When Si–C bond cleavage by HF in the low-k organosilicate cluster model SiF3-CH3 in aqueous solution (extra explicit waters: 6, etchant: 1 M, mechanism: associative, path: alternative to the lowest found) is calculated with LC-ωPBE-D3(BJ)/SMD//B3LYP-D4 (remark: this method missed its lab check), the Gibbs free energy of activation ΔG‡ at 25 °C for the greatest climb from the reactants or any previously reached minimum is 148.7 kJ mol⁻¹.
We ran ωB97M-V//r²SCAN+rVV10 on the reaction AcOH → OAc* + H* (by O-H scission; AcOH = acetic acid) on amorphous Al2O3 with 7.2 OH per nm² (1.11 nm² cell) (remark: r2SCAN+rVV10 missed its lab check on barriers; includes a surface proton's move; one patch of a glass that a learned potential made; the slab has a lower form) and found that its activation barrier from the adsorbed state is 0.37 eV.
We ran LDA on zinc blende GaN with Zn on 12.5% of the cation sites and Ti on 12.5% of the cation sites (stress-free, one quasi-random Ga36Zn6Ti6N48 cell) (remark: not checked against measurements) and found that its relative energy with respect to the wurtzite phase is -13.6 meV per formula unit.
We ran PBE0-D3(BJ)//ωB97X-D3(BJ) on the removal of one oxygen atom from an isolated BrNO molecule to leave NBr (remark: not checked against measurements) and found that its bond strength (BDE, 0 K) is 5.39 eV.